DFT results

formula, case, theory, remark, thermodynamically stable charge state with EF at the 4H-SiC valence band maximum [e], stable charge q for a Fermi energy at the 4H-SiC conduction-band edge [e]
O vacancy with added 2 H near the interface of SiO2 on the polar faces of 4H-SiC (model 3), "0.8 Å into a-SiO2 from interface 1, SiO2/4H-SiC(0001) (Si face)", HISS, one site in one model; shallow levels aren't counted, 2, 0.00